r²SCAN predicts that BaAg2MnO6 [P21] (remark: the magnetic order is undecided) has a largest atomic moment of 0.80 μB, a magnetisation of 0.08 T, a size of the spin polarisation at Fermi level of 73 % and a lead of parallel spins over the best other order of 0.0 meV per magnetic atom.
r²SCAN gives LiY [P21/m] a volume of 27.4 Å³ per atom.